r²SCAN gives TaB (tantalum monoboride) (Cmcm) a frequency of the lowest Γ-point optical mode (negative values denote imaginary frequencies) of 170.0 cm-1.

PBEsol predicts that AgCuAl2S2Te2 (C2) (remark: doubtful) has a static dielectric constant ε0 of 10.5.

HSE06 predicts that HfZr4 (Immm) (remark: without LO-TO splitting) has a highest phonon wavenumber at q = 0 (without LO–TO splitting) of 182 cm-1.

PET-MAD-S 1.6 (machine-learned potential) gives scheelite LuNbO4 (I41/a) (+1% biaxial strain in the (001) plane) an E_strained − E_unstrained of 2.492 meV per atom and a ⟨σ∥⟩ (tension positive) of 3.300 GPa.

r²SCAN+rVV10 gives HfNi5Al4 (P4/mmm) a density of states N(E) averaged over approximately EF ± 0.2 eV of 0.573 states/eV per atom.

RPA@r²SCAN predicts that TiRu5Si4 (P4/mmm) has a ΔEf of -0.62 eV/atom.

HSE06+D3(BJ) predicts that Hf2PtSe6 (R-3) (remark: without LO-TO splitting) has a highest phonon wavenumber at q = 0 (without LO–TO splitting) of 238 cm-1.

PBEsol predicts that SrRu2O6 (P-31m) ((10-10) in-plane biaxial strain of +1.6%) has a volume per atom of 13.7 A^3/atom.